compound; theory; remark; result
the Σ5 (210)[001] symmetric tilt grain boundary in CsCl-type RuAl; DFT-r2SCAN; -; "closest Al-Al approach 2.62 angstrom; min. Al-Ru interatomic distance, d_min 2.42 angstrom; closest Ru-Ru approach 2.56 angstrom"
the Σ85 (920)[001] symmetric tilt grain boundary in fcc Al; DFT-r2SCAN; -; closest Al-Al approach 2.58 angstrom
(431) twin boundary in θ-CuAl2; DFT-r2SCAN; may include another fault beside the boundary; "closest Al-Al approach 2.59 angstrom; min. Al-Cu interatomic distance, d_min 2.45 angstrom; closest Cu-Cu approach 2.39 angstrom"